First-principles data

crystal	symmetry	method	result
NbGeP	#129	r²SCAN	E$_{f}$ -0.6 eV per atom
HfSn2O6	P-31m	LC-ωPBE	computed E$_{g}$^dir 10.66 eV